Calculated properties

[PBEsol] Ti₂Ir₂NiCuAl₂ [P4̄m2], neutral titanium antisite on the copper site, supercell size: 32 atoms, reference: pure elements: formation energy E_f = -0.25 eV
[r2SCAN] Fr2Se, (110) film, about 15 Å thick: ionisation energy = 3.10 eV
[PET-OMAD-S (machine-learned potential)] A15 Nb3Si [Pm-3n], Mg substituting for Nb, 1 in 24: substitution energy E_sub = 1.09 eV
[HISS] TiCu₃O₄(010) surface [Cm], film 4.4 angstroms in thickness: DOS near EF (about ±0.2 eV) = 0.248 states/eV per atom
[WC] Zr₃Nb₂N₅ [C2/m] (remark: doubtful: it includes the strain energy of another functional's geometry): formation energy = -1.85 eV atom⁻¹
[vdW-DF-cx] Y2RhSi2 [C2/m], neutral Y-on-Rh antisite, 30-atom cell, from the pure elements (remark: doubtful: it includes the strain energy of another functional's geometry): formation energy E_f = 2.57 eV
[r²SCAN+D3(BJ)] AsOF [P2₁/c] (remark: doubtful): unit-cell parameter a = 4.979 Å, length of lattice vector c = 9.246 Å
[WC] PdSO4 [C2/c], H substituting for O (site 2 of 2), 1 in 32 (remark: doubtful: it includes the strain energy of another functional's geometry): substitution energy E_sub = 2.48 eV
[r2SCAN] Rh₃NiAl₄ [P4/mmm], iridium on the rhodium site (14-fold site), 1 out of 12: DOS near EF (about ±0.4 eV) = 0.340 states/eV per atom
[r2SCAN] VMoIr₁₀ [Imm2]: formation energy = -0.25 eV atom⁻¹
[LDA] ScTaGa [P4/nmm], silicon on the gallium site, 1 out of 8: DOS near EF (about ±0.4 eV) = 0.725 states/eV per atom
[PBEsol] CoNi₂(001) surface [Immm], film 14.7 angstroms in thickness: nearest-neighbor distance averaged over all atoms = 2.403 Å, height difference between the highest and lowest nuclei in the film = 13.28 Å, shortest interatomic distance = 2.364 Å
[HSE06] Ba₂IrO₆ [P6₃mc], platinum on the iridium site, 1 out of 4 (remark: doubtful: the cell isn't fully relaxed): DOS near EF (about ±0.4 eV) = 0.492 states/eV per atom
[r²SCAN+SOC] Rh₃Pt₇(100) surface [C2/m], film 20.6 angstroms in thickness: DOS near EF (about ±0.2 eV) = 1.640 states/eV per atom
[r2SCAN] KLiCu₂Cl₄(001) surface [I222], film 12.0 angstroms in thickness: γ_surf = 0.13 J m-2
[r2SCAN] BaCaLa₂Rh [P4/mmm], neutral interstitial oxygen, supercell size: 30 atoms, reference: pure elements: formation energy E_f = -5.63 eV
[HSE06] D019 WIr₃, zinc on the iridium site, 1 out of 18: DOS near EF (about ±0.4 eV) = 0.425 states/eV per atom
[r²SCAN+rVV10] PtNi₂(001) surface [Cmcm], film 9.2 angstroms in thickness: net magnetic moment μ = 0.73 μ_B/atom
[HSEsol] Ti₃MoGa₂(110) surface [P4/mmm], film 11.3 angstroms in thickness (remark: doubtful: it includes the strain energy of another functional's geometry): γ_surf = 2.25 J m-2
[PBEsol+DMFT] MnFeAl2, (110) film, about 8 Å thick, with Cr for the outermost Fe: largest long-lived d-shell local moment in the paramagnetic state = 2.752 μB, instantaneous d-shell moment (maximum over sites) = 3.081 μB
[HSE06] SrCuSn2 [Cmcm], (001) surface, 9.0 Å film: calculated energy band gap = 0.00 eV
[rMS-RPBEl] MnP-type WP(010) surface [Pnma], film 6.5 angstroms in thickness: E_vac − EF = 4.41 eV
[PBEsol] KHBr₂ [I4/mcm] (remark: without LO-TO splitting): top zone-centre optical mode = 997 cm⁻¹
[r2SCAN] YTlSSe(112̄0) surface [P6₃mc], film 10.1 angstroms in thickness: ionisation energy = 4.45 eV